Calculated properties

Crystal & Space group & Method & Remark & Enthalpy of formation [eV per atom] \\
\hline
Sr$_{2}$AuSb (strontium gold antimonide) & Amm2, orthorhombic & DFT (PBEsol) & - & -0.9 \\
Hf2MoCN2 & Imm2 & SevenNet-l3i5 (machine-learned potential) & - & -1.1 \\
VW$_{3}$Se$_{7}$Te & P3m1, trigonal & rVV10 & - & -0.4 \\
AgAlSe$_{2}$ (silver aluminum selenide) & R$\bar{3}$m, rhombohedral & PET-OMat-S+D3(BJ) (machine-learned potential) & - & -0.5 \\
Cd$_{2}$Sn$_{2}$As$_{2}$BiSb & C2, monoclinic & HSE06 hybrid DFT & - & -0.1 \\
Ca$_{2}$MgAsClI$_{2}$ & Pm, monoclinic & HSE06 hybrid DFT & - & -1.5 \\
CsKZnSiTe$_{4}$ & I222, orthorhombic & DFT (PBEsol) & - & -0.6 \\
InGa$_{4}$PBi$_{4}$ & R3m, rhombohedral & DFT (PBEsol) & - & 0.1 \\
CdSnBiSb (cadmium tin bismuth antimonide) & I2$_{1}$2$_{1}$2$_{1}$, orthorhombic & vdW-DF-C09 & doubtful: it includes the strain energy of another functional's geometry & 0.1 \\
Li$_{2}$InAlS$_{2}$Se$_{2}$ & C2, monoclinic & HSE06 hybrid DFT & - & -1.2 \\
PdAg$_{3}$ intermetallic & I4/mmm, tetragonal & DFT-LDA & - & 0.0 \\
TaW$_{2}$N$_{3}$ (tantalum tungsten nitride) & P31m, trigonal & vdW-DF2 & - & -0.3 \\